DFT results

Ac2Cd3Al5 in P-4m2 / r²SCAN / volume: 23.8 Å³ per atom
tetragonal silver iodide in P4/nmm / HSE06 / computed band gap: 2.33 eV [observed: AgI (cubic): band gap 2.8 eV]